Simulation summary

HfTiTaPd (space group P4mm), (110) surface, 6.8 Å film | mBEEF | WF: 4.19 eV
CaRuBN (space group P4/nmm), (100) surface, 5.4 Å film | HSEsol (remark: doubtful: it includes the strain energy of another functional's geometry) | surface energy per unit area: 1.81 J/m²